IrNiSi$_{4}$(11-20) surface (R-3m), 7.8 Å thick
functional: DFT (PBEsol)
density of states within about 0.2 eV of the Fermi energy: 0.403 states/eV per atom

VMo2 (P21/m)
functional: HISS
density of states within about 0.2 eV of the Fermi energy: 0.468 states/eV per atom

Y2IrIn (P4/mmm), (110) surface, 12.1 Å film
functional: DFT (PBEsol)
remark: doubtful
density of states within about 0.2 eV of the Fermi energy: 0.613 states/eV per atom

Au$_{5}$Ag(10-10) surface (P-62m), 17.2 Å thick
functional: r2SCAN meta-GGA
density of states within about 0.2 eV of the Fermi energy: 0.275 states/eV per atom

Nb$_{6}$CN$_{2}$(10-10) surface (P-31m), 4.6 Å thick
functional: DFT (PBEsol)
density of states within about 0.2 eV of the Fermi energy: 0.725 states/eV per atom

silver(II,III) oxide (Ag$_{3}$O$_{4}$), film with its surfaces parallel to the (010) planes, ca. 9 Å thick
functional: BLYP
density of states within about 0.2 eV of the Fermi energy: 0.603 states/eV per atom

HfAuCuIn, (110) film, about 9 Å thick
functional: DFT-LDA
density of states within about 0.2 eV of the Fermi energy: 0.469 states/eV per atom

SrCaF$_{2}$ (R-3m)
functional: HSE06 hybrid DFT
density of states within about 0.2 eV of the Fermi energy: 0.162 states/eV per atom
average v$_{F}$: 3.367 10⁵ m/s

Pd$_{6}$Ge$_{2}$Sb (P-62m)
functional: r2SCAN+SOC
density of states within about 0.2 eV of the Fermi energy: 0.148 states/eV per atom

Fe4Ge (I4/m), (110) surface, 13.1 Å film
functional: DFT (PBEsol)
density of states within about 0.2 eV of the Fermi energy: 0.796 states/eV per atom
spin polarization around the Fermi energy: -13.65 %
maximum atom-resolved spin moment: 2.580 μB

ScTi$_{3}$In$_{3}$(0001) surface (P6$_{3}$/m), 4.7 Å thick
functional: r2SCAN meta-GGA
density of states within about 0.2 eV of the Fermi energy: 1.199 states/eV per atom

BaIr$_{2}$GaSn(100) surface (P4/nmm), 6.6 Å thick
functional: r2SCAN meta-GGA
density of states within about 0.2 eV of the Fermi energy: 0.554 states/eV per atom